{"compound": "BaSr2Zn3O6 (barium strontium zinc oxide)", "space_group": "C2, no. 5", "method": "r²SCAN", "mean bond length at the Ba site for 4-fold coordination [angstrom]": 2.660, "mean bond length at the Sr site for 4-fold coordination [angstrom]": 2.497}